Computed values

We ran DD-r²SCANH with spin-orbit coupling on MgZn2S3 (Cmc21) and found that its excess of the least direct gap over the band gap by DD-r2SCANH is 0.00 eV.
We ran DD-r²SCANH with spin-orbit coupling on GaBe2LiSe4 (#121) and found that its excess of the least direct gap over the band gap by DD-r2SCANH is 0.25 eV.
When SrCd3O4 (Imm2) is calculated with DD-r²SCANH with spin-orbit coupling, the excess of the least direct gap over the band gap by DD-r2SCANH is 0.30 eV.
When InCd2LiS4 (#8) is calculated with DD-r²SCANH with spin-orbit coupling, the excess of the least direct gap over the band gap by DD-r2SCANH is 0.00 eV.
When Al2GeS (I-42d) is calculated with DD-r²SCANH with spin-orbit coupling, the excess of the least direct gap over the band gap by DD-r2SCANH is 0.35 eV.
When BaSr2O3 (P-3m1) is calculated with DD-r²SCANH with spin-orbit coupling, the excess of the least direct gap over the band gap by DD-r2SCANH is 0.00 eV.
We ran DD-r²SCANH with spin-orbit coupling on FeSi-type RuSi (P213) and found that its excess of the least direct gap over the band gap by DD-r2SCANH is 0.10 eV.
We ran DD-r²SCANH with spin-orbit coupling on LaTlSe2 (#166) and found that its excess of the least direct gap over the band gap by DD-r2SCANH is 0.42 eV.
We ran DD-r²SCANH with spin-orbit coupling on ordered Mg0.5Hg0.5Se (#31) and found that its excess of the least direct gap over the band gap by DD-r2SCANH is 0.00 eV.
We ran DD-r²SCANH with spin-orbit coupling on Ag2MgSiS4 (Pc) and found that its excess of the least direct gap over the band gap by DD-r2SCANH is 0.12 eV.
When CaBr4 (P-1) is calculated with DD-r²SCANH with spin-orbit coupling, the excess of the least direct gap over the band gap by DD-r2SCANH is 0.02 eV.
When BiO2 (C2/c) is calculated with DD-r²SCANH with spin-orbit coupling, the excess of the least direct gap over the band gap by DD-r2SCANH is 0.08 eV.
We ran DD-r²SCANH with spin-orbit coupling on ordered Cd0.5Zn0.5GeP2 (#82) and found that its excess of the least direct gap over the band gap by DD-r2SCANH is 0.11 eV.
We ran DD-r²SCANH on Al2CS (#122) and found that its excess of the least direct gap over the band gap by DD-r2SCANH is 0.00 eV.
When orthorhombic lanthanum indate is calculated with DD-r²SCANH with spin-orbit coupling, the excess of the least direct gap over the band gap by DD-r2SCANH is 0.00 eV.
When cation-ordered rock salt lithium orthoniobate is calculated with DD-r²SCANH with spin-orbit coupling, the excess of the least direct gap over the band gap by DD-r2SCANH is 0.00 eV.
We ran DD-r²SCANH with spin-orbit coupling on PbGe4O9 (C2) and found that its excess of the least direct gap over the band gap by DD-r2SCANH is 0.13 eV.
When Ba2Hf7O16 (R-3) is calculated with DD-r²SCANH with spin-orbit coupling, the excess of the least direct gap over the band gap by DD-r2SCANH is 0.21 eV.
We ran DD-r²SCANH with spin-orbit coupling on ordered PbZr0.4Ti0.6O3 (#25) and found that its excess of the least direct gap over the band gap by DD-r2SCANH is 0.19 eV.
When Ga2GeS (#122) is calculated with DD-r²SCANH with spin-orbit coupling, the excess of the least direct gap over the band gap by DD-r2SCANH is 0.00 eV.
We ran DD-r²SCANH with spin-orbit coupling on CaNb2O21P6 (#12) and found that its excess of the least direct gap over the band gap by DD-r2SCANH is 0.00 eV.
We ran DD-r²SCANH on monocalcium aluminate (#227) and found that its excess of the least direct gap over the band gap by DD-r2SCANH is 0.35 eV.
We ran DD-r²SCANH with spin-orbit coupling on AsN9 (P21/c) and found that its excess of the least direct gap over the band gap by DD-r2SCANH is 0.05 eV.
We ran DD-r²SCANH with spin-orbit coupling on ordered PbZr0.5Ti0.5O3 (#107) and found that its excess of the least direct gap over the band gap by DD-r2SCANH is 0.46 eV.
We ran DD-r²SCANH on potassium tetrasilicate wadeite and found that its excess of the least direct gap over the band gap by DD-r2SCANH is 0.37 eV.
When MgCaBaAs2 (#36) is calculated with DD-r²SCANH with spin-orbit coupling, the excess of the least direct gap over the band gap by DD-r2SCANH is 0.26 eV.
We ran DD-r²SCANH with spin-orbit coupling on ε-silver vanadium oxide and found that its excess of the least direct gap over the band gap by DD-r2SCANH is 0.18 eV.
When CaTiGeO5 (C2/c) is calculated with DD-r²SCANH with spin-orbit coupling, the excess of the least direct gap over the band gap by DD-r2SCANH is 0.04 eV.
When Al3Sr3Ge2SbO14 (#150) is calculated with DD-r²SCANH with spin-orbit coupling, the excess of the least direct gap over the band gap by DD-r2SCANH is 0.09 eV.
When Ba3Mo2O9 (R-3c) is calculated with DD-r²SCANH with spin-orbit coupling, the excess of the least direct gap over the band gap by DD-r2SCANH is 0.05 eV.
When Ga2Se5 (C2/m) is calculated with DD-r²SCANH with spin-orbit coupling, the excess of the least direct gap over the band gap by DD-r2SCANH is 0.33 eV.
When GaLa3O6 (#36) is calculated with DD-r²SCANH with spin-orbit coupling, the excess of the least direct gap over the band gap by DD-r2SCANH is 0.13 eV.